{"compound": "Cl on O's site in a stack of orthorhombic Hf0.5Zr0.5O2 between TiN(111) electrodes with 5.6 more O per nm²", "system": "7.3 Å from the electrode's outer plane at interface 1, in the orthorhombic Hf0.5Zr0.5O2, at a site bonded to 2 Hf + 1 Zr, 6.3×10¹³ per cm²", "method": "r2SCAN meta-GGA", "remark": "one site in one model", "number of electrons transferred from the defect to the electrode (Bader)": -0.36, "net Bader charge of the Cl atom [e]": -0.69, "Cl–Hf bond length, the shortest bond of the Cl atom [angstrom]": 2.4}
{"compound": "oxygen vacancy in TiN(001)/monoclinic HfO2(010)/TiN(001) capacitor stack with 3.7 nm⁻² of additional oxygen", "system": "N = 9.4×10¹³ cm⁻², m-HfO2 site coordinated to 4 Hf, 7.0 Å from the electrode's outermost plane at interface 1", "method": "HSE06 hybrid DFT", "remark": "one site in one model", "number of electrons transferred from the defect to the electrode (Bader)": 1.15, "shortest distance between Hf atoms across the vacancy [angstrom]": 3.64}